Ni substituting for Cu in CuAlSnSe4 (space group Imma) (1 in 4) was studied in r²SCAN+rVV10 (remark: doubtful: the moment doesn't fit the electron count, so bands are partly filled on this k-mesh), where its calculated highest occupied to lowest unoccupied eigenvalue gap equals 0.000 eV.
The C$_\text{N}$ defect (next to 4 Al) in Ga$_4$Al$_3$N$_3$P$_4$ (space group Cm) (1/9 substitution) was studied in r²SCAN+D3(BJ)-ATM, where its calculated highest occupied to lowest unoccupied eigenvalue gap equals 0.000 eV.
The Cd$_\text{Ag}$ defect in SrCaAgBi (space group F$\bar{4}$3m) (1/8 substitution) was studied in DFT (r2SCAN) (remark: doubtful: the moment doesn't fit the electron count, so bands are partly filled on this k-mesh), where its calculated highest occupied to lowest unoccupied eigenvalue gap equals 0.000 eV.
Within hybrid DFT (HSE06), the Si$_\text{i}$ (q = 0) defect in ordered Sn$_{0.25}$Ge$_{0.125}$Si$_{0.625}$ (space group P3m1) (64-site supercell) is found to have a calculated highest occupied to lowest unoccupied eigenvalue gap of 0.033 eV.